According to vdW-DF-cx, hexagonal KAgF2 [P63/mmc] (+1.5% (11-20) biaxial strain) has an energy relative to the unstrained cell of 1.377 meV/atom and a mean in-plane stress, positive in tension of 0.903 GPa.
At the DFT (r2SCAN) level, NaRhF6 [R-3] shows a density of 3.547 g/cm³ and a mean distance to the nearest neighbour of 1.919 Å.
At the hybrid DFT (HSE06) level, trigonal HfNbSnC [P-3m1] shows a density of states within about 0.2 eV of the Fermi level of 0.258 states/eV per atom.
At the DFT (PBEsol) level, LaTiNi2Zn [I-4m2] shows an energy of formation of -0.30 eV/atom.
According to PBE0+SOC, tetragonal In3GaAl2As6 [P-4m2] has a theoretical smallest direct gap of 1.680 eV.
At the PET-OMat-S (machine-learned potential) level, trigonal Ce2N2Se [P-3m1] (-3% (0001) biaxial strain, out-of-plane dimension fixed) shows an energy relative to the unstrained cell of 29.09 meV/atom and a mean in-plane stress, positive in tension of -8.983 GPa.
According to WC, orthorhombic Ca2SnTe3 [Immm] (-1% [010] uniaxial strain) has a theoretical band gap of 1.17 eV.
According to r2SCAN+rVV10, trigonal Sn2MoS2Se4 [P-3m1] (remark: doubtful: two programs disagree under rVV10) has a density of 5.492 g/cm³, a mean distance to the nearest neighbour of 2.624 Å, a lattice constant a of 3.733 Å and a lattice constant c of 17.87 Å.